Computed values

Within r2SCAN, RbNaMgP2O7 (Cmc21) is found to have a powder d of 0.39 pm/V, a largest d with pump and harmonic polarised alike of 0.57 pm/V and a Miller ratio of 0.234 pm/V.
Ba(AsF$_6$)$_2$ (barium hexafluoroarsenate) (P1) was studied in r2SCAN, where its powder d equals 0.25 pm/V, its largest d with pump and harmonic polarised alike equals 0.40 pm/V and its Miller ratio equals 0.218 pm/V.